First-principles data

HSE06+D3 predicts that Mg1 O6 Sr2 Te1 in C2/m has an E_f of -2.5 eV/atom.
PBEsol gives Mg16 P16 Pt1 Sr7 in Cm an E_f of -0.9 eV/atom.
r2SCAN+rVV10 gives zinc-blende gallium bismide in F-43m an E_f of 0.0 eV/atom.
r2SCAN predicts that As4 Ni4 Sr3 in Immm has an E_f of -0.8 eV/atom.
revTPSS predicts that Al1 Ni6 Ta1 in P6_3/mmc has an E_f of -0.4 eV/atom.
r2SCAN gives In31 O32 Ti1 in I4mm an E_f of -1.6 eV/atom.
r2SCAN+rVV10 predicts that Sc2(SeO3)3 (scandium(III) selenite) in P6_3/m has an E_f of -2.0 eV/atom. Experimentally, Sc2(SeO3)3 (amorphous) has a formation enthalpy of -660.91 kcal/mol (298 K, solution calorimetry).
r2SCAN predicts that Dy1 Li1 O8 Pd6 in Pm-3 has an E_f of -1.3 eV/atom.